Simulation summary

r²SCAN gives an In atom (bonded to 5 O; 2.61 Å from the defect) at interstitial H (charge -1; as a hydroxyl; nearest metals Ga at 2.4 Å, In at 2.5 Å, In at 2.6 Å, In at 2.8 Å and Ga at 3.0 Å) in low-density a-InGaZnO4 (ρ = 4.75 g/cm³) (remark: not checked against measurements; a learned potential made the glass; it may ionize in a larger cell; metals trap two of the electrons, and in HSE06 such forms are almost never as stable as charge +1; without the cell's charged background, about 0.2 eV higher per unit of positive charge; with the core hole its sign may differ) an In 1s binding energy shift in the initial-state approximation, relative to the In mean in the pristine film of -0.25 eV and an initial-state In 1s core-level shift (CLS) from the same atom's binding energy in the pristine structure of -0.34 eV.